DFT results

r²SCAN+rVV10 gives Cu2MgSiTe4 (No. 82) a formation enthalpy of -0.30 eV atom⁻¹.

r²SCAN+rVV10 predicts that the copper ruthenium oxide CuRuO4 (No. 30) has a formation enthalpy of -0.90 eV atom⁻¹.

r2SCAN predicts that intermetallic PaMgPt2 (No. 225) has a formation enthalpy of -0.91 eV atom⁻¹.

r2SCAN gives the vanadium nickel aluminum carbide V64NiAl31C32 (No. 187) a formation enthalpy of -0.58 eV atom⁻¹.